| crystal | symmetry | system | theory | remark | result |
|---|---|---|---|---|---|
| tetragonal Au$_6$In | #123 | Pb replacing In, substitution level 1/4 | hybrid DFT (HSE06) | - | mean density of states in a window of roughly ±0.4 eV centred on E$_F$ 0.274 states/eV per atom |
| Ni2CuAl3 | P4/mmm | - | hybrid DFT (HSE06) | - | mean density of states in a window of roughly ±0.4 eV centred on E$_F$ 0.218 states/eV per atom |
| cubic ScTiIrNi | #216 | - | DFT (r2SCAN) | - | mean density of states in a window of roughly ±0.4 eV centred on E$_F$ 0.832 states/eV per atom |
| tetragonal CaCuAl | #139 | neutral missing Ca atom, 30-atom host supercell | r2SCAN+rVV10 | - | mean density of states in a window of roughly ±0.4 eV centred on E$_F$ 0.394 states/eV per atom |
| monoclinic SrAgVTe$_3$ | #11 | neutral vanadium-on-Te antisite defect (next to 1 Ag and 2 V), 24-atom host supercell | DFT (r2SCAN) | - | mean density of states in a window of roughly ±0.4 eV centred on E$_F$ 0.338 states/eV per atom; spin polarization around the Fermi energy 89.50 %; total spin magnetic moment of the cell 13 μ_B; largest local magnetic moment (spin contribution) 2.733 μ_B |
| monoclinic ordered NbTe$_{0.75}$Se$_{0.25}$S | #6 | - | rVV10 | - | mean density of states in a window of roughly ±0.4 eV centred on E$_F$ 0.801 states/eV per atom; mixing enthalpy with respect to R3m NbSeS and R3m NbTeS -4.567 meV/atom |
| trigonal Sr$_2$AuIn$_6$ | #147 | neutral missing In atom, 27-atom host supercell | DFT (PBEsol) | - | mean density of states in a window of roughly ±0.4 eV centred on E$_F$ 0.478 states/eV per atom |
| tetragonal Sc$_2$Rh$_5$GaB$_2$ | #127 | Al replacing B, substitution level 1/8 | optB86b-vdW | - | mean density of states in a window of roughly ±0.4 eV centred on E$_F$ 0.320 states/eV per atom |
| cubic ordered Zr$_3$In$_{0.5}$Al$_{0.5}$ | #200 | neutral missing Al atom, 32-atom host supercell | hybrid DFT (HSE06) | - | mean density of states in a window of roughly ±0.4 eV centred on E$_F$ 0.886 states/eV per atom |
| tetragonal LaAuGa$_2$Al$_4$ | #123 | - | HSEsol | - | mean density of states in a window of roughly ±0.4 eV centred on E$_F$ 0.201 states/eV per atom; Hill shear modulus 43.85 GPa; aggregate Young's modulus Y (VRH) 113.9 GPa; C$_{11}$ 125.8 GPa; C$_{12}$ 73.31 GPa; C$_{13}$ 74.82 GPa |
| monoclinic Hf$_3$Zr$_2$CN$_4$ | #12 | - | r2SCAN+rVV10 | - | mean density of states in a window of roughly ±0.4 eV centred on E$_F$ 0.273 states/eV per atom |
| ZrTi4Se10 | P-3m1 | neutral Se interstitial, 45-atom cell | HSE06+D3(BJ) | doubtful: the average over energy may be far from the value at the Fermi level itself, and can even change the other way | mean density of states in a window of roughly ±0.4 eV centred on E$_F$ 0.108 states/eV per atom |